Simulation summary

Compound & Method & Remark & Result \\
\hline
interface of AlAs1−xSbx (x = 0.25) with InxAl1−xAs (x = 0.3125) on a (110) InP substrate & HSE06 + spin-orbit coupling & - & CBO (In0.3125Al0.6875As relative to AlAs0.75Sb0.25) -0.125 eV; VBO (AlAs0.75Sb0.25 relative to In0.3125Al0.6875As) 0.159 eV; calculated band gap Eg of AlAs0.75Sb0.25 1.599 eV; calculated band gap Eg of In0.3125Al0.6875As 1.633 eV \\
interface of KxNa1−xTaO3 (x = 0.5) with AgTaO3 on a (001) GdScO3 substrate & a dielectric-dependent hybrid + spin-orbit coupling & this method failed a lab check: barrier for electrons & CBO (AgTaO3 relative to K0.5Na0.5TaO3) 0.058 eV \\
interface of InxGa1−xP (x = 0.3125) with Ge on a (110) GaAs substrate & HSE06 + spin-orbit coupling & this method failed a lab check: barrier for electrons & CBO (Ge relative to In0.3125Ga0.6875P) -0.248 eV \\
Sr0.5Pb0.5Zr0.25Hf0.75O3/BiScO3 on LaInO3(001) & a dielectric-dependent hybrid + spin-orbit coupling & this method failed a lab check: barrier for electrons & CBO (BiScO3 relative to Sr0.5Pb0.5Zr0.25Hf0.75O3) -1.077 eV \\
interface of La0.5Bi0.5Ga0.25Lu0.75O3 with PbZrO3 on a (001) La0.5Bi0.5Ga0.25Lu0.75O3 substrate & a dielectric-dependent hybrid + spin-orbit coupling & this method failed a lab check: barrier for electrons & CBO (PbZrO3 relative to La0.5Bi0.5Ga0.25Lu0.75O3) -0.360 eV \\
Al0.8125Ga0.1875P/Zn0.75Mg0.25S on In0.0625Ga0.9375P(110) & HSE06 + spin-orbit coupling & this method failed a lab check: barrier for electrons & CBO (Zn0.75Mg0.25S relative to Al0.8125Ga0.1875P) 0.286 eV \\
interface of CdS1−xSex (x = 0.25) with Zn0.0625Mg0.9375S0.9375Te0.0625 on a (110) ZnS0.375Te0.625 substrate & HSE06 + spin-orbit coupling & - & CBO (Zn0.0625Mg0.9375S0.9375Te0.0625 relative to CdS0.75Se0.25) 1.138 eV; VBO (CdS0.75Se0.25 relative to Zn0.0625Mg0.9375S0.9375Te0.0625) 0.336 eV; calculated band gap Eg of CdS0.75Se0.25 1.836 eV; calculated band gap Eg of Zn0.0625Mg0.9375S0.9375Te0.0625 3.309 eV \\
interface of β-AlGaO3 with β-Al1.25In0.5Ga0.25O3 on a (010) β-Ga2O3 substrate & a dielectric-dependent hybrid + spin-orbit coupling & - & CBO (β-Al1.25In0.5Ga0.25O3 relative to β-AlGaO3) -0.681 eV; calculated band gap Eg of β-AlGaO3 6.116 eV; calculated band gap Eg of β-Al1.25In0.5Ga0.25O3 5.590 eV \\
AlAs0.4375P0.5625/In0.25Ga0.75P on GaAs(001) & HSE06 + spin-orbit coupling & - & CBO (In0.25Ga0.75P relative to AlAs0.4375P0.5625) 0.375 eV; VBO (AlAs0.4375P0.5625 relative to In0.25Ga0.75P) -0.359 eV; calculated band gap Eg of AlAs0.4375P0.5625 1.902 eV; calculated band gap Eg of In0.25Ga0.75P 1.919 eV \\
interface of CdS1−xSex (x = 0.375) with MgSe on a (001) ZnTe substrate & HSE06 + spin-orbit coupling & - & CBO (MgSe relative to CdS0.625Se0.375) 1.221 eV; VBO (CdS0.625Se0.375 relative to MgSe) 0.493 eV; calculated band gap Eg of CdS0.625Se0.375 1.674 eV; calculated band gap Eg of MgSe 3.387 eV \\
interface of Sr0.5Ca0.5Zr0.5Ti0.5O3 with CaZrO3 on a (001) Sr0.5Ca0.5Zr0.5Ti0.5O3 substrate & a dielectric-dependent hybrid + spin-orbit coupling & this method failed a lab check: barrier for electrons & CBO (CaZrO3 relative to Sr0.5Ca0.5Zr0.5Ti0.5O3) 1.256 eV \\
interface of KNbO3 with KxAg1−xTaO3 (x = 0.5) on a (001) SrTiO3 substrate & a dielectric-dependent hybrid + spin-orbit coupling & this method failed a lab check: barrier for electrons & CBO (K0.5Ag0.5TaO3 relative to KNbO3) 0.795 eV \\
interface of AlAs1−xSbx (x = 0.6875) with In0.875Al0.0625Ga0.0625As on a (001) InAs0.875P0.125 substrate & HSE06 + spin-orbit coupling & - & CBO (In0.875Al0.0625Ga0.0625As relative to AlAs0.3125Sb0.6875) -1.129 eV; VBO (AlAs0.3125Sb0.6875 relative to In0.875Al0.0625Ga0.0625As) 0.107 eV; calculated band gap Eg of AlAs0.3125Sb0.6875 1.432 eV; calculated band gap Eg of In0.875Al0.0625Ga0.0625As 0.411 eV \\
interface of CdSe with AlSb on a (110) GaSb substrate & HSE06 + spin-orbit coupling & this method failed a lab check: barrier for electrons & CBO (AlSb relative to CdSe) 1.281 eV \\
interface of BiYO3 with BaSnO3 on a (001) BaSnO3 substrate & a dielectric-dependent hybrid + spin-orbit coupling & this method failed a lab check: barrier for electrons & CBO (BaSnO3 relative to BiYO3) -1.956 eV \\
InAs0.25P0.75/In0.6875Al0.3125As on InP(001) & HSE06 + spin-orbit coupling & - & CBO (In0.6875Al0.3125As relative to InAs0.25P0.75) 0.084 eV; VBO (InAs0.25P0.75 relative to In0.6875Al0.3125As) -0.174 eV; calculated band gap Eg of InAs0.25P0.75 1.094 eV; calculated band gap Eg of In0.6875Al0.3125As 1.003 eV \\